unsaturated bond on three-coordinate Si (nearest neighbors Ge, O and Si) near the boundary between SiO₂ and the (001) face of Si₀.₅Ge₀.₅ strained to the lattice parameter of Si, 0.7 Å into the Si0.5Ge0.5 from interface 2, total charge 0, reaction: Si-H + H2O → Si-OH + H2; hybrid DFT (HSE06) (remark: one path at one site in one model; the bonds that change differ from those named; an end point may not be fully relaxed; not checked against measurements); initial-state energy EIS referenced to the isolated neutral passivated dangling bond and H₂O(g) 0.40 eV; transition-state energy relative to the isolated neutral passivated site and gas-phase H₂O 2.04 eV; energy of the final state with respect to the neutral passivated site alone and a free H₂O molecule 0.56 eV
unsaturated bond on a Si atom bonded to three other Si atoms, close to the interface of Al₂O₃ on Si(001), 0.5 Å into the Si from interface 2, the lower (001) face of Si against Al2O3, total charge 0, reaction: among the atoms of Si-Cl + H2O, a step that breaks Si-Cl, Al-O and O-H and forms Si-O, Al-Cl and O-H; HISS (remark: one path at one site in one model; not checked against measurements); initial-state energy EIS referenced to the isolated neutral passivated dangling bond and H₂O(g) 0.26 eV